Calculated properties

r²SCAN+rVV10 run on amorphous Ge30Te36Se34 (remark: a learned potential made the glass) finished: harmonic c_V at 100 K = 0.193 kJ/(kg K), harmonic c_V at 150 K = 0.225 kJ/(kg K), harmonic c_V at 200 K = 0.240 kJ/(kg K), harmonic c_V at 250 K = 0.248 kJ/(kg K), harmonic c_V at room temperature = 0.252 kJ/(kg K), harmonic c_V at 400 K = 0.257 kJ/(kg K)
r²SCAN+rVV10 run on amorphous Ge47Se31Te22 (remark: a learned potential made the glass) finished: harmonic c_V at 100 K = 0.212 kJ/(kg K), harmonic c_V at 150 K = 0.247 kJ/(kg K), harmonic c_V at 200 K = 0.263 kJ/(kg K), harmonic c_V at 250 K = 0.271 kJ/(kg K), harmonic c_V at room temperature = 0.276 kJ/(kg K), harmonic c_V at 400 K = 0.281 kJ/(kg K)